1. Mn3Co3Ga2 (space group Pmmm): DFT-r2SCAN (remark: the magnetic order is undecided) total magnetic moment per atom 1.9 μB per atom
2. TiSnO4 (space group Cmmm, orthorhombic), no spin: r2SCAN+U+rVV10 atomic volume 11 Å3/atom
3. SrPd2Tl2 (space group Pnma): DFT-r2SCAN density 9.61 g/cc, decomposition energy (negative if stable) 27 meV atom⁻¹, E_coh 3.29 eV per atom, density of states at the Fermi level 0.48 per eV per atom
4. Sc2GaP (space group Cmcm, orthorhombic): DFT-r2SCAN density 4.07 g/cc, decomposition energy (negative if stable) 8 meV atom⁻¹, E_coh 4.75 eV per atom, density of states at the Fermi level 0.47 per eV per atom